1. one adsorbed Zr atom on an Ta(110) substrate: transition-state theory on PBEsol with r²SCAN+rVV10's prefactor (remark: the same calculation in r2SCAN+rVV10 missed its lab check on barriers) adatom hop rate per path along the easy diffusion direction at 25 °C 5.1e+07 s⁻¹, adatom hop rate per path along the easy diffusion direction at 100 °C 4.3e+08 s⁻¹, adatom hop rate per path along the easy diffusion direction at 250 °C 4.9e+09 s⁻¹, adatom hop rate per path along the easy diffusion direction at 400 °C 1.9e+10 s⁻¹
2. substitutional rhodium impurity on a host site 0.7 Å below the stepped (211) face of iridium: rev-vdW-DF2 height of Rh relative to the top atomic plane of the clean surface -0.69 angstrom, Rh offset from the lattice site 0.03 angstrom, shortest Rh–Ir distance 2.65 angstrom, net Bader charge of Rh 0.10 e, largest host-lattice atomic displacement u_max 0.03 angstrom
3. the reactant complex of the gas-phase protolysis Ti(N(CH3)2)2Cl2 + HCOOH → Ti(N(CH3)2)2(HCOO)Cl + HCl, singlet: PW6B95-D3(BJ)//ωB97X-D3(BJ) (remark: not checked against measurements) enthalpy at 298 K with respect to the infinitely separated reactants -39.1 kJ/mol
4. a-In–Ga–Zn–O with cation ratio In:Ga:Zn = 1:2:1, O atom (bonded to 2 Ga and 2 Zn at 1.86 to 2.17 Å), defect-free, melt-quenched sample 7: LAK on r²SCAN geometries (remark: such values missed their lab check; a learned potential made the glass; the sign means little, as η is near 1) ¹⁷O quadrupolar coupling constant C_Q 0.99 MHz
5. unmodified ZrO2(-111) in the monoclinic phase, ordered monolayer of the carboxylic acid C8H8O2 (R-COOH → RCOO* + H*, R = benzyl, H* on a surface anion): r²SCAN+rVV10 on rev-vdW-DF2 geometries (remark: not checked against measurements; a small difference, which magnifies errors) reaction energy per additional molecule as coverage goes from 2.25 to 4.51 nm⁻² (negative if favourable) -1.6 eV
6. aqueous-phase reaction [Zr(OH)2(H2O)6]²⁺ + C4H6O5 → [Zr(C4H4O5)(H2O)5]²⁺ + 3 H2O, ligand, in any protonation state: L-malate: ωB97M-V/SMD//B3LYP-D4 with 12 explicit outer waters (remark: not checked against measurements, and ωB97M-V/SMD's mean absolute error on binding constants is 2.5 log units) decadic logarithm of Keq at 25 °C 5.9, standard Gibbs free energy of reaction at 25 °C -33.8 kJ/mol
7. one adsorbed Zn atom on an Al(100) substrate: r²SCAN+rVV10 shortest distance to an Al atom at the most stable adsorption site 2.49 angstrom, Δz from the clean surface's topmost atom, at the most stable binding site 1.22 angstrom, magnitude of the Hirshfeld atomic spin population N↑ − N↓ of the adatom at the minimum-energy site 0.00 Bohr magnetons
8. Au on Ta's site in amorphous Ta40W35Si25, mean over sites: r²SCAN (remark: a learned potential made the glass) net Bader charge of Au -1.05 e, Bader region volume of the Au atom 19.2 Å3, local magnetic moment of Au 0 Bohr magnetons, nearest-neighbor distance of Au 2.52 angstrom
9. ClF3 adsorbed on fluorinated anatase TiO2(101), with 5.2 terminal F and 5.2 bridging F per nm², coverage 0.86 per nm², intact: HSE06-D3//r²SCAN+rVV10 (remark: not checked against measurements) energy of adsorption, negative when adsorption is favorable -0.27 eV
10. alpha-Al2O3 (R-3c), gallium–magnesium complex (Ga_Al–Mg_Al), charge +1, spin 1, about C1 symmetry, nucleus: O with 3 Al at 1.83 to 1.92 Å and 1 Mg at 1.96 Å, 4.24 Å from the atom with the most spin: HSE (remark: the sign means little, as η is near 1) e²qQ/h for ¹⁷O 1.87 MHz, nuclear quadrupole coupling asymmetry η 0.94
11. Al3Sc (Pm-3m), L12 structure, under a constant hydrostatic pressure of 8 GPa, in tension along [111], other stresses relaxed, stress and strain counted from the hydrostatic state: r²SCAN minimum eigenvalue of the acoustic tensor at 17.5% tensile strain 12.1 GPa
12. α-quartz SiO2(10-10) with 7.6 vicinal silanols per nm², etch step (*O)SiF3 + HF(g) + HF(g) → *OH + HF(g) + SiF4(g) (HF breaking the last Si-O back bond, with a second HF as the proton's relay; once the site has reacted with 2 HF), 1.31 nm² cell: r²SCAN+rVV10 (remark: this method missed its lab check on barriers; a higher saddle may lie on the way; the saddle covers only a later part of the step; the saddle covers only part of the step) energy barrier for the back reaction from the adsorbed product complex 1.14 eV